First-principles data

[HSE12s] Hf3Zr3Ru4Ir2 (P4/mmm), 1 + 1 superlattice: theoretical band gap = 0.00 eV
[HSEsol] silicon phosphide, sheet, two monolayers stacked with a 180° twist, phosphorus over hollow sites: theoretical band gap = 1.58 eV
[LDA] cobalt digermanide (I4/mcm): theoretical band gap = 0.00 eV [experiment: CoGe2 (phase not stated): band gap 0 eV (metallic, no gap)]
[HISS] Co4Fe2AlGa (P4/mmm), 1 + 1 superlattice: theoretical band gap = 0.00 eV
[HISS] CsAlAsH (P3m1): theoretical band gap = 3.10 eV
[r2SCAN] AgAu (Pmma), 1 + 1 superlattice: theoretical band gap = 0.00 eV
[PBEsol+SOC] MnFeIr4Co2 (Pmmm), superlattice with a 1 + 1 repeat: theoretical band gap = 0.00 eV
[optB88-vdW] pyrite iridium oxide: theoretical band gap = 0.00 eV [experiment: IrO2 (rutile, P42/mnm): band gap 0 eV (metallic, no gap)]
[LDA] Hf3Nb3Si2 (R32), superlattice with a 1 + 1 repeat: theoretical band gap = 0.00 eV
[HSE06+D3(BJ)] AcHClI (R3m): theoretical band gap = 4.88 eV
[PBEsol+DMFT] Ni2In3 (P-3m1): theoretical band gap = 0.00 eV
[HSE06] Ba2Zn (I4/mmm): theoretical band gap = 0.00 eV
[LAK] Ni4InSb (F-43m): theoretical band gap = 0.00 eV
[WC] Li2Nb2FeRuPb2 (P-4m2), superlattice with a 1 + 1 repeat: theoretical band gap = 0.50 eV
[HSE06] InSnCu2 (P-6m2), 1 + 1 superlattice: theoretical band gap = 0.00 eV
[PBE0-1/3] RbKCu2C4 (P-4m2), superlattice with a 1 + 1 repeat: theoretical band gap = 4.60 eV
[PBEsol+DMFT] Ti2In2N (R-3m): theoretical band gap = 0.00 eV
[PBEsol] Ag4Au2InSn (P3m1), superlattice with a 1 + 1 repeat: theoretical band gap = 0.00 eV
[r2SCAN] wurtzite ZnS (P63mc): theoretical band gap = 2.78 eV [experiment: band gap 3.91 eV (2H, 2 K, gap at Gamma)]
[DD-r2SCANH] SrCaMo2O8 (P-1), superlattice with a 2 + 2 repeat: theoretical band gap = 6.16 eV
[HSE06] Ir2SiGeP2 (Pm), superlattice with a 1 + 1 repeat: theoretical band gap = 0.45 eV
[rVV10] TaNbS4 (P-6m2), 1 + 1 superlattice: theoretical band gap = 0.00 eV
[HSE06] CrO2 (R3m): theoretical band gap = 0.59 eV
[HSE06] Cd2TeSSe4 (C2/m), superlattice with a 1 + 1 repeat: theoretical band gap = 0.00 eV
[N12-SX] In2Ga2P2AsSb (C2), superlattice with a 3 + 3 repeat: theoretical band gap = 1.14 eV
[HSE06] ScTiCuAl3 (P3m1), superlattice with a 1 + 1 repeat: theoretical band gap = 0.00 eV
[LDA] galena (lead sulfide): theoretical band gap = 0.00 eV [experiment: band gap 0.4 eV (galena)]
[PBEsol] Ta8CuAuGa2 (P4212), 2 + 2 superlattice: theoretical band gap = 0.00 eV
[HSE12] CaMgLa2Ga8 (P-4m2), superlattice with a 1 + 1 repeat: theoretical band gap = 0.00 eV
[HSE06] β-cristobalite silica (I-42d): theoretical band gap = 7.59 eV [experiment: SiO2 (amorphous, fused silica): band gap 9.0 eV (298 K)]
[HSE06] Ti2TaMoGeSi (P4mm), superlattice with a 1 + 1 repeat: theoretical band gap = 0.00 eV
[HSE06] Hf2Nb2C2SeS (P-6m2), superlattice with a 1 + 1 repeat: theoretical band gap = 0.00 eV